Computed values

| Compound | Symmetry | System | Method | Remark | Result |
|---|---|---|---|---|---|
| aqueous Si(OCH3)2(CH2OC(O)(C(CH3)(=CH2)))-OCH3 | - | starting structure, before any attack on the bond at the dash | B3LYP-D4/C-PCM | - | Si-O bond distance (bond to the leaving group) 1.630 angstrom |
| pristine W(110) | - | O atom (bonded to 3 W of the surface) of reacted acetic acid (split into C2H4O (on W) and O (on W)), 0.88 nm⁻² coverage | PBEsol ΔSCF on r²SCAN+rVV10 geometries | its lab check passed, but had no case like this; other products may be lower | BE(O 1s) relative to the Fermi edge with single-line experimental calibration 530.76 eV |
| the reaction NH* + O* → OH* + N* on Si-terminated tetragonal MoSi2(112) | - | - | harmonic transition-state theory on rev-vdW-DF2 | this method missed its lab check on barriers; the surface itself rearranges | log10 of the site-normalized backward rate constant in s⁻¹ at unit coverages, 300 °C 7.5 |
| amorphous Ga2O3 | - | O atom (bonded to 4 Ga; 2.92 Å from the defect) at an O vacancy holding two H (charge +2; as one H on metal and a hydroxyl; the missing O was bonded to 3 Ga; nearest metals Ga at 1.8 Å, Ga at 1.9 Å, Ga at 2.4 Å, Ga at 3.1 Å and Ga at 3.5 Å) | r²SCAN | such values missed their lab check; a learned potential made the glass | ¹⁷O NMR quadrupolar coupling parameter C_Q 2.66 MHz; electric-field-gradient (EFG) asymmetry η 0.16 |
| the reaction Rh(cod)(Cp)* → Rh(cyclo[CCHCHCHCH])(cod)* + H* on Rh(111) precovered with 5.7 NH per nm² | - | 1.57 nm² cell, cod: 1,5-cyclooctadiene | r²SCAN+rVV10//rev-vdW-DF2 | the same calculation in rev-vdW-DF2 missed its lab check on clean surfaces' barriers; any barrier to entering the layer is left out; the slab's lower magnetic state isn't used | apparent activation barrier, referenced to the gas-phase reactant -0.53 eV |
| monoclinic zirconia | No. 14 | S atom occupying an O lattice site (S_O), O site surrounded by 3 Zr atoms averaging 2.09 Å away, m_tot(q = +3) = 1 μB, m_tot(q = +2) = 0 μB, q = +2 not in its ground-state configuration | DD-r²SCAN | it has rearranged away from the named sites; one charge is never the lowest (negative U); such values missed their lab check | vertical emission energy for radiative electron capture at charge state +3 3.46 eV; vertical optical ionization energy, electron to the conduction band, initial charge state +2 5.63 eV |
| 4H-silicon carbide | No. 186 | N atom occupying a C lattice site paired with the F interstitial (N_C–F_i), 4H polytype, charge +1, spin 1/2, on the quasi-cubic site of C, about Cs symmetry, nucleus: F with 2 Si at 1.63 to 2.00 Å, part of the defect, 1.95 Å from the atom with the most spin | DD-PBE0 on HSE06 geometries | this charge is never the stable one | isotropic ¹⁹F hyperfine coupling constant 489 MHz; axial component b of the fluorine-19 hyperfine interaction (A∥ = a_iso + 2b) 166 MHz; local spin population from Voronoi analysis 0.083 electrons |
| amorphous Ta2O5 with 4.7×10¹⁴ OH/cm² | - | reaction [C5H13O2Si]* + Ru(tmm)(CO)3 → [C5H13O2Si]Ru(tmm)(CO)2* + CO (Ru(tmm)(CO)3 = tricarbonyl(trimethylenemethane)ruthenium) at a full inhibitor layer of trimethoxy(propyl)silane (bound by Si(nPr)(OMe)3 + H* → SiC5H13O2* + CH4O; 1.6 per nm²), supercell area of 1.27 nm² | ωB97M-V//r²SCAN+rVV10 | not checked against measurements; one patch of a glass that a learned potential made; the slab has a lower form | reaction energy from the separated reactants to the adsorbed products 0.56 eV; overall energy change of reaction from isolated reactants to isolated products 0.74 eV |
| amorphous Al2O3 with 7.2 OH per nm² | - | reaction O-H* + MoO2Cl2 → O-MoO2Cl* + HCl at a full inhibitor layer of trichloro(propyl)silane (bound by Si(nPr)Cl3 + H* → SiC3H7Cl2* + HCl; 2.7 per nm²), 1.11 nm² cell, gas at 10 Pa | transition-state theory on HSE06-D3(BJ)//r²SCAN+rVV10 | not checked against measurements; from a constrained structure, not a true saddle; one patch of a glass that a learned potential made; the separated products may be too high; the slab has a lower form; with estimated vibrations | log10 of the site-normalized net reaction rate in s⁻¹ at 250 °C, with competing channels neglected -4.3; log10 of the site-normalized net reaction rate in s⁻¹ at 400 °C, with competing channels neglected -3.6; log10 of the site-normalized net reaction rate in s⁻¹ at 550 °C, with competing channels neglected -3.1 |
| Mo(110) surface carrying 14.3 adsorbed hydrogen atoms per nm², with no termination before adsorption | - | reaction 1/2 H2(g) → H(surface), cell area 0.84 nm² | rev-vdW-DF2//r²SCAN+rVV10 | r2SCAN+rVV10 missed its lab check | mean energy of reaction for building up this coverage from zero -0.70 eV; incremental reaction energy, averaged from 10.7 per nm² up to this coverage -0.67 eV |
| Langmuir–Hinshelwood reaction between C6H6* and O* giving cyclo[CCHCHCHCHCH]* and OH* on Ru(0001) | - | - | harmonic transition-state theory on RPBE//rev-vdW-DF2 | - | log10 of the forward rate constant in site⁻¹ s⁻¹ at 200 °C and unit coverages -5.4; log10 of the forward rate constant in site⁻¹ s⁻¹ at 300 °C and unit coverages -2.2; log10 of the forward rate constant in site⁻¹ s⁻¹ at 400 °C and unit coverages 0.1; log10 of the site-normalized backward rate constant in s⁻¹ at unit coverages, 300 °C 6.3 |
| HfF4(100) facet | - | ligand transfer F* + GeCl4 → Cl* + GeFCl3, which hands Cl to a top Hf atom (originally bonded to 6 F), cell area 1.52 nm² | r²SCAN+rVV10 | - | bond distance of the new Cl–Hf bond in the final state 2.30 angstrom |
| monoclinic hafnium oxide | - | C atom occupying an O lattice site paired with the H interstitial (C_O–H_i), charge 0, spin 1/2, on the O site with 3 Hf at a mean 2.08 Å, about C1 symmetry, nucleus: O with 4 Hf at 2.16 to 2.28 Å, 2.88 Å from the atom with the most spin | r²SCAN on HSE06 geometries | this charge is never the stable one; the sign means little, as η is near 1 | e²qQ/h for ¹⁷O -0.78 MHz |
| amorphous Si28B24N54C8H10 cell representing SiBCN with 8 at.% H | - | one Ne atom, at the diffusion bottleneck of one supercell, ring containing 3 Si, 4 B, 1 C and 6 N, centred 1.41 Å from the nearest atom of the undistorted network, closest approach Ne···H 1.88 Å | transition-state theory on r²SCAN+rVV10 | not checked against measurements; the glass is a bond-switching model; uncertain by an order of magnitude or more; a real film may be far more permeable | log10 of that cell's dilute-gas permeability in mol/(m s Pa) at 25 °C -27.3; log10 of that cell's dilute-gas permeability in mol/(m s Pa) at 200 °C -22.3; log10 of that cell's dilute-gas permeability in mol/(m s Pa) at 400 °C -19.8 |
| gas-phase oxidative-addition pathway from RuH2(PF3)3 + H2 to RuH4(PF3)3 | - | - | PW6B95-D3(BJ)//ωB97X-D3(BJ) | the same calculation in ωB97M-V missed its lab check on activation energies | TS enthalpy at 298 K relative to separated reactants (singlet pathway, step 2 of 2) -44.7 kJ mol⁻¹ |
| the reaction CH3CCH* → CH3CC* + H* on Ni(111) | - | - | harmonic transition-state theory on optB88-vdW//rev-vdW-DF2 | the same calculation in rev-vdW-DF2 missed its lab check on barriers | log10 k_fwd (s⁻¹) at 200 °C 3.3; log10 k_fwd (s⁻¹) at 300 °C 5.1; log10 k_fwd (s⁻¹) at 400 °C 6.4; log10 of the site-normalized backward rate constant in s⁻¹ at unit coverages, 300 °C 6.7; common logarithm of the reaction probability per molecule striking the surface from the gas at 300 °C 0.0 |
| S in place of one Mo atom 2.4 Å below the Si-terminated Mo3Si(110) surface | - | - | rev-vdW-DF2 | - | height h of S above the top atoms of the bare surface -2.14 angstrom; Δr(S) relative to the lattice site 0.63 angstrom; minimum S–Mo interatomic distance 2.35 angstrom; minimum S–Si interatomic distance 2.39 angstrom; S Bader charge -0.97 e; maximal displacement magnitude among host atoms 0.25 angstrom |
| IGZO | No. 10 | N atom occupying an O lattice site paired with the In vacancy (N_O–V_In), Ga and Zn ordered in rows, charge 0, spin 1, on the In site with 6 O at a mean 2.19 Å and the O site with 1 Ga and 3 In at a mean 2.15 Å, about C1 symmetry, nucleus: N with 1 O at 1.23 Å, 1 Zn at 2.13 Å and 2 In at 2.36 to 2.45 Å, part of the defect and with the most spin | DD-PBE0 on HSE06 geometries | - | a_iso(¹⁴N) 9.58 MHz; b(¹⁴N) in A∥ = a + 2b -11.7 MHz; ¹⁴N quadrupole coupling constant e²qQ/h 1.67 MHz; local spin population from Voronoi analysis 0.864 electrons |
| A-lanthanum oxide | - | Bi atom occupying a La lattice site (Bi_La), lowest-energy configuration for each charge state | DD-r²SCAN | not checked against measurements | Ω_rel for q = +2 with E_F at the valence-band maximum 3.7 Å³; relaxation volume of the defect with charge +2, electron chemical potential at the CBM 4.6 Å³; biaxial strain coefficient of the formation energy ((001) plane, tensile strain positive) in charge state +2, Fermi energy at the valence-band maximum 141 meV/%; strain derivative of the defect formation energy for uniaxial stress along [100] (tensile strain positive), charge state +2, E_F at the VBM, minimum over defect orientations 27 meV/%; upper limit over orientations of the formation energy vs. tensile strain slope, uniaxial stress along [100], charge +2, Fermi energy at the valence band edge 27 meV/% |
| amorphous mixed oxide of indium, gallium and zinc in the atomic proportions 1:1:2 | - | Ga atom (bonded to 4 O; 2.63 Å from the defect) at an O vacancy (charge +2; the missing O was bonded to 1 In, 1 Ga and 2 Zn; nearest metals Zn at 2.4 Å, Zn at 2.4 Å, Ga at 2.6 Å, Zn at 3.3 Å and Ga at 3.4 Å) | LAK on r²SCAN geometries | such values missed their lab check; a learned potential made the glass; includes a lasting rearrangement of the glass | ⁷¹Ga quadrupolar coupling constant C_Q 27.4 MHz |
| one Au atom on free-standing pristine monolayer 1T-HfSe2 | - | where it lands | r²SCAN+rVV10 | this method missed its lab check | out-of-plane distance from the center plane of the sheet 1.83 angstrom |
| tantalum trialuminide | No. 139 | tetragonal D0_22, Al excess of 0.2 at.% | RPBE + transition-state theory with r²SCAN vibrations | the same calculation in r2SCAN missed its lab check on diffusion in compounds; a lower path may exist | Arrhenius activation energy of the c-axis mass-transport diffusion coefficient of Al (not the tracer coefficient) at 300 °C 2.94 eV; log10 of the mass-transport (non-tracer) diffusion coefficient of Al along the c axis in cm²/s at 100 °C -39.8; log10 of the mass-transport (non-tracer) diffusion coefficient of Al along the c axis in cm²/s at 300 °C -25.9; log10 of the mass-transport (non-tracer) diffusion coefficient of Al along the c axis in cm²/s at 400 °C -22.1 |
| gas-phase ion-pair process e⁻ + SnCl3(OH) → SnCl3⁺ + OH⁻ + e⁻ | - | - | CCSD(T)//ωB97X-D3(BJ) | not checked against measurements | thermochemical threshold E_th(0 K) 10.59 eV |
| N on O's site in amorphous Ga-Zn oxide (Ga:Zn = 5:1) | - | at an O site originally bonded to Ga at 1.84 Å, Ga at 1.86 Å, Zn at 2.03 Å | DD-PBE0 | a learned potential made the glass; not checked against measurements, and a related check on crystals missed; a single hole may be bound too weakly; one site in one model | donor level (+/0) below E_c 2.41 eV; acceptor level (0/−) below E_c 2.19 eV; donor level (+/0) above E_v 2.54 eV; acceptor level (0/−) above E_v 2.76 eV |
| β-Ga2O3 (C2/m) with Cl on 1.67% of the O sites (9.5×10²⁰ cm⁻³) | - | periodic array of neutral dopants, site beside 3 Ga (1 of them tetrahedral), at the undoped r2SCAN lattice, no spin-orbit coupling | r²SCAN | the same calculation in HSE06 missed its lab check | theoretical change in the gap between the host-like VBM and CBM on doping 0.002 eV |
| hydroxylated α-cristobalite SiO2(101) with 4.9 single silanols per nm², after adsorption of 1.2 HF per nm² | - | cell area 1.63 nm² | r²SCAN+rVV10 | - | VBM position of the slab on the absolute vacuum scale -8.13 eV; absolute conduction band edge energy of the slab (vacuum scale) -1.78 eV |
| aqueous half-reaction [Mn(NH3)4(H2O)2]³⁺ + e⁻ ⇌ [Mn(NH3)4(H2O)2]²⁺ | - | - | r²SCAN-D4/SMD//B3LYP-D4 with no outer waters and a literature proton hydration energy | the same calculation in ωB97M-V/SMD missed its lab check; the method's mean absolute error on like measurements is 0.26 V | standard reduction potential E° versus the standard hydrogen electrode 0.62 V |
| H-terminated 4H-SiC(11-20) | - | neutral Ge atom on Si's site, simulation cell of area 1.07 nm² | r²SCAN+rVV10 | - | change in the cell's outward dipole (with Ge in the top atomic layer, from the slab with Ge in the fifth atomic layer) 0.03 e Å; change in the cell's outward dipole (with Ge in the second atomic layer, from the slab with Ge in the fifth atomic layer) 0.01 e Å; change in the cell's outward dipole (with Ge in the third atomic layer, from the slab with Ge in the fifth atomic layer) 0.00 e Å; change in the cell's outward dipole (with Ge in the fourth atomic layer, from the slab with Ge in the fifth atomic layer) 0.01 e Å |
| AlN(0001) fully covered by NH2 and NH3 in a 3:1 ratio, one per top Al site | - | reaction N-H* + Mo(MeCp)(CO)2(NO) → N-Mo(CO)2(NO)* + MeCpH (Mo(MeCp)(CO)2(NO) = dicarbonyl(methylcyclopentadienyl)(nitrosyl)molybdenum), 1.00 nm² surface unit cell, gas-phase pressure of 10 Pa | transition-state theory on HSE06-D3(BJ)//r²SCAN+rVV10 | r2SCAN+rVV10 missed its lab check on sticking probabilities; a higher saddle may lie on the way; the polar slab has an unscreened field; with estimated vibrations | log10 of the site-normalized net reaction rate in s⁻¹ at 150 °C, with competing channels neglected -27.8; log10 of the site-normalized net reaction rate in s⁻¹ at 250 °C, with competing channels neglected -22.7; log10 of the site-normalized net reaction rate in s⁻¹ at 350 °C, with competing channels neglected -19.2; log10 of the site-normalized net reaction rate in s⁻¹ at 450 °C, with competing channels neglected -16.6 |
| Si-O bond breaking by HF2⁻(aq) in SiO2 modeled as a SiF3-OSiF3 cluster | - | 1 M etchant, 3 more waters treated explicitly, associative channel | ωB97M-V/C-PCM//B3LYP-D4 | this method missed its lab check; the change with temperature is unreliable; rough, as its top isn't a saddle; a lower path may exist | lg(k/s⁻¹) per bond from Eyring theory at 80 °C and c(etchant) = 1 mol/L 2.6 |
| H-terminated Si(110) (one H per surface Si atom) | - | etch step (*Si)(*SiH)2SiCl + HCl(g) → (*Si)(*SiH)SiCl2 + *SiH2 (HCl breaking the Si-Si chain bond), in-plane cell area of 1.25 nm² | r²SCAN+rVV10 | this method missed its lab check on barriers | E_act (adsorbed reactants → TS) 2.01 eV; saddle-point energy relative to the separated-reactant asymptote 1.82 eV; reverse activation barrier 0.96 eV |
| bare NiSi(010), in the setting Pnma, whose b is the shortest axis | - | surface Si atom (bonded to 4 Ni and Si, and to Si of the adsorbate; 0.1 Å above the adsorbate-free surface's top heavy atom; one of 2 alike) beside reacted SiH3 (split into SiH2 (on Ni and Si) and H (on Si)), coverage 0.89 per nm² | r²SCAN on r²SCAN+rVV10 geometries | the thin slab distorts; the surface is metastable, as it has a lower form; other products may be lower | Bader effective charge of silicon in the ground state 0.32 e; Si Bader charge (core-hole state, incl. hole charge) -0.71 e; spread of the Si 2p3/2 initial-state shifts across like atoms (highest minus lowest) 0.14 eV |